SrHI, sheet by HSE06 → ionisation energy 7.2 eV
ordered Zr0.75Ti0.25S2 (R-3m), sheet, 1 monolayer by MS-PBEl → ionisation energy 6.4 eV
rubidium vanadium oxide (RbVO3) (Pbcm), (010) surface, t_film = 11.3 Å by PBEsol → ionisation energy 6.2 eV
Y4N2S2Se (010) surface (C2/m), t_film = 7.6 Å by PBEsol → ionisation energy 4.4 eV